First-principles data

Task: estimate the PBE0-D3(BJ)/SMD//B3LYP-D4 result for Si-O bond breaking by HF (aqueous, SiO_xN_y cluster model Si(NH2)3-OSiH3) (3 additional explicit water molecules, 1 M etchant, associative pathway, not the lowest path found) (remark: this method missed its lab check).
Answer: effective activation Gibbs energy at 25 °C (maximum rise above the lowest preceding minimum, reactants included) 78.9 kJ/mol

Q: What does ωB97M-V/SMD//B3LYP-D4 give for Si–N bond cleavage in Si(NH2)3-NHBH2 (a cluster model of SiBN) by HF together with H3O⁺ in aqueous solution (microsolvated by 3 additional H2O, c(preassociated etchant) = 1 mol/L, associative path) (remark: this method missed its lab check; probably overstates the barrier, as another protonated group would leave first; ωB97M-V's Si-N barriers are far below those from measured etch rates)?
A: The effective activation Gibbs energy at 25 °C (maximum rise above the lowest preceding minimum, reactants included) is 118.3 kJ/mol and the log₁₀(k_TST/s⁻¹) per bond (25 °C, [preassociated etchant] = 1 M) is -7.9.

Task: estimate the ωB97M-V/SMD//B3LYP-D4 result for the aqueous etch step in which acetic acid breaks the In-As bond of the InAs model cluster In(OH)2(H2O)-AsH2 (3 additional explicit water molecules, 1 M etchant, pathway in which the metal first binds the incoming group) (remark: this method missed its lab check; the metal has fewer neighbors than in many solids, so may react far more easily than its film; the metal may hold too few waters; ωB97M-V's barriers on metals are below measured ones).
Answer: ΔG‡ at 25 °C (maximum rise in G from the reactants or any prior on- or off-path minimum) 99.2 kJ/mol and log10 of the reaction rate per bond in 1/s from the Eyring equation at 25 °C with 1 M etchant -4.6

Q: What does DLPNO-CCSD(T)/CBS//B3LYP-D4 plus ωB97M-V/SMD solvation give for Si(OH)F2-OSiH3 + NH2OH(aq) (Si–O cleavage, attack via the etchant's O, SiO2 cluster model) (microsolvated by 3 extra waters, 1 mol/L etchant, associative route) (remark: this method missed its lab check)?
A: The ΔG‡ at 25 °C (maximum rise in G from the reactants or any prior on- or off-path minimum) is 77.9 kJ/mol and the log10 of the reaction rate per bond in 1/s from the Eyring equation at 25 °C with 1 M etchant is -0.9.

Q: What does LC-ωPBE-D3(BJ)/SMD//B3LYP-D4 give for the aqueous reaction of H3PO4 with Si(NH2)3–N(SiH3)2 (a molecular model of silicon nitride) to cleave the Si–N linkage (3 additional explicit water molecules, 1 M etchant, associative pathway, not the lowest path found) (remark: this method missed its lab check; rough, as a constrained structure stands in for a saddle; ωB97M-V's Si-N barriers are far below those from measured etch rates)?
A: The effective activation Gibbs energy at 25 °C (maximum rise above the lowest preceding minimum, reactants included) is 66.2 kJ/mol.

Q: What does LC-ωPBE-D3(BJ)/SMD//B3LYP-D4 give for the aqueous cleavage of the B-O bond of [B(OH)F2-OSiH3]⁻ (a cluster model of borosilicate glass) by water (helped by H3PO4) (dissociative route in 1 M etchant with 3 extra explicit solvent waters) (remark: this method missed its lab check)?
A: The effective activation Gibbs energy at 25 °C (maximum rise above the lowest preceding minimum, reactants included) is 77.9 kJ/mol and the log10 of the reaction rate per bond in 1/s from the Eyring equation at 25 °C with 1 M etchant is -0.9.

Task: estimate the PBE0-D3(BJ)/SMD//B3LYP-D4 result for the attack of aqueous F⁻, accompanied by NH4⁺, on SiO2 (modeled by the Si(OSiH3)(OH)2-OSiH3 cluster) with rupture of the Si–O bond (microsolvated by 3 additional H2O, c(preassociated etchant) = 1 mol/L, associative path) (remark: this method missed its lab check).
Answer: effective activation Gibbs energy at 25 °C (maximum rise above the lowest preceding minimum, reactants included) 65.0 kJ/mol and log₁₀(k_TST/s⁻¹) per bond (25 °C, [preassociated etchant] = 1 M) 1.4

Q: What does r2SCAN-D4/SMD//B3LYP-D4 give for Si(OH)F2–OSi(OH)3 + H3O⁺(aq) (Si–O acid hydrolysis, SiO2 cluster model) (microsolvated by 3 extra waters, 1 mol/L etchant, associative route) (remark: this method missed its lab check; probably too high, as the hydronium must stay beside the bond)?
A: The effective activation Gibbs energy at 25 °C (maximum rise above the lowest preceding minimum, reactants included) is 65.1 kJ/mol and the log10 of the reaction rate per bond in 1/s from the Eyring equation at 25 °C with 1 M etchant is 1.4.